[r²SCAN] Bi2AuPd (space group P-3m1), P = 2 GPa: incompressibility = 99 GPa
[EAM (force field)] AuAgPd2W2 (space group Imma): incompressibility = 147 GPa
[GGA-PBEsol] CoMoTi4 (space group Cmmm): incompressibility = 152 GPa
[r²SCAN] Al2Ru (space group Pnma): incompressibility = 178 GPa
[GGA-PBEsol] B2AsSb (space group R3m), same cell size and shape as B2PSb: incompressibility = 158 GPa
[r²SCAN] Ni3Sb (space group P63/mmc): incompressibility = 186 GPa
[GFN1-xTB (tight binding)] Be4MgTe5 (space group I-4m2): incompressibility = 86 GPa
[MACE-MPA-0 (machine-learned potential)] CoAuS2 (space group P63/mmc): incompressibility = 92 GPa
[PET-OMat-S (machine-learned potential)] HfLi2Rb2Te4 (space group C2/m): incompressibility = 25 GPa
[PET-MAD-S 1.6 (machine-learned potential)] Hg5Zn3Se4Te4 (space group P3m1), ordered Cm structure with 50% unlike-atom pairs: incompressibility = 46 GPa
[SG4] BiSbO4 (space group Cmmm): incompressibility = 154 GPa
[SevenNet-l3i5 (machine-learned potential)] Pd3Fe5Co2 (space group P2/m): incompressibility = 147 GPa
[r²SCAN] GaCuSTe (space group Cc): incompressibility = 67 GPa
[GGA-PBEsol] NiRu2GeSi2 (space group P4/mmm): incompressibility = 235 GPa
[GGA-PBEsol] Y3Co3In (space group Cmcm): incompressibility = 94 GPa
[MEAM (force field)] Co7Mn (space group Fm-3m): incompressibility = 193 GPa
[PET-OMat-S (machine-learned potential)] Mn2SrTe3 (space group P-3m1) (remark: not the ground state): incompressibility = 41 GPa
[SevenNet-l3i5 (machine-learned potential)] Rb2KCs3Se6 (space group Imm2): incompressibility = 8 GPa
[HSE06] SrAg2Al2 (space group P4/nmm): incompressibility = 59 GPa
[MACE-MPA-0 (machine-learned potential)] Zr3NbAl2C2 (space group P3m1), on the lattice of Zr3NbIn2C2: incompressibility = 100 GPa
[GGA-PBEsol] FeB-type HfSi (space group Pnma): incompressibility = 160 GPa
[PET-OMat-S (machine-learned potential)] MoHfSiC3 (space group P3m1): incompressibility = 178 GPa
[HSE06] Mo3NbSc2 (space group R-3m): incompressibility = 160 GPa
[PET-OMat-S (machine-learned potential)] Sn2Cd3Se3TeS (space group Cm): incompressibility = 22 GPa
[SevenNet-l3i5 (machine-learned potential)] Ti2OF5 (space group Imm2): incompressibility = 114 GPa
[PET-OMat-S (machine-learned potential)] MnCr3 (space group Cmcm): incompressibility = 186 GPa
[HSE06] Ni4HfMg (space group F-43m): incompressibility = 165 GPa
[PET-OMat-S (machine-learned potential)] Pd6TaSc (space group Amm2): incompressibility = 162 GPa
[PET-OMat-S (machine-learned potential)] LiMgP (space group P4/nmm): incompressibility = 59 GPa
[SevenNet-l3i5 (machine-learned potential)] TiCa2O4 (space group P4122): incompressibility = 110 GPa
[GGA-PBEsol] CoZnCsH6 (space group P312): incompressibility = 39 GPa
[GGA-PBEsol] Nb3Au (space group Pm-3n): incompressibility = 201 GPa